formula  method  remark  bond dissociation energy at 0 K [eV]
the gas-phase dissociation SiMe2(NEt2) → SiMe(NEt2) + CH3  PBE0-D3(BJ)//ωB97X-D3(BJ)  not checked against measurements  2.17
Cl atom loss from gaseous MoO2Cl2 to form MoO2Cl  PBE0-D3(BJ)//ωB97X-D3(BJ)  not checked against measurements  4.21